Within HSEsol, monoclinic GaLiSSe [Cm] is found to have a computed electronic band gap of 1.08 eV.
In the lab, bulk CdS (sphalerite, F-43m) shows a band gap of 2.4 eV. Within r²SCAN, zinc-blende CdS(110) [F-43m] (8.2 Å slab) is found to have a computed minimum direct band gap of 2.090 eV.
A V_{Sn} (q = 0) center in a sheet of tin selenide SnSe2 (36-atom supercell) was studied in GGA-PBE, where its total spin magnetic moment of the cell equals 4 Bohr magnetons and its maximum local spin moment equals 0.356 Bohr magnetons.
A Se_{N} center in γ-Ge3N4 (1 of 16 replaced) was studied in GGA-PBEsol (remark: doubtful), where its substitution energy equals 3.80 eV.
tetragonal aluminum gallium arsenide AlGaAs2(110) [P4/mmm] (10.7 Å slab) was studied in GGA-PBE, where its average distance from each atom to its closest neighbor equals 2.591 Å, its separation of the film's two opposite outermost atomic planes equals 8.307 Å and its min. internuclear distance equals 2.559 Å.
Within PET-OMat-S (machine-learned potential), a Li_{Sn} (q = 0) center (next to 13 Li and 1 Sn) in orthorhombic intermetallic Li7Sn2 [Cmmm] (supercell of 36 atoms, under lithium-rich conditions) is found to have a formation energy E_f of -0.30 eV.
monoclinic Pt5S2Se8 [C2/m] was studied in PBE+D3(BJ), where its density of electronic states g(E) within roughly 0.4 eV on either side of the Fermi level equals 0.236 states/eV per atom.
Pb substituting for Ga in ScIn2GaO6 [R3] (1 in 4) was studied in GGA-PBEsol, where its substitution energy equals 3.31 eV.
A V_{Ca} (q = 0) center in hexagonal cesium calcium bromide CsCaBr3 [P63/mmc] (30-atom supercell) was studied in GGA-PBEsol, where its total spin magnetic moment of the cell equals 2 Bohr magnetons.
Within GGA-PBEsol, WVS4 [P-6m2] is found to have a density of electronic states g(E) within roughly 0.4 eV on either side of the Fermi level of 0.306 states/eV per atom, a degree of spin polarisation around E_F of -18.01 % and a maximum local spin moment of 0.589 Bohr magnetons.
A K_{Sr} center in tetragonal AsPPd2Sr [P4mm] (x_K = 16.7%) was studied in GGA-PBE, where its density of electronic states g(E) within roughly 0.4 eV on either side of the Fermi level equals 0.398 states/eV per atom.
Within PBE+D3(BJ), an As_{Ga} (q = 0) center in CuAu-ordered AsGa2Sb (vs. pure elements, 32 atoms/cell) (remark: doubtful: it includes the strain energy of another functional's geometry) is found to have a formation energy E_f of 1.50 eV.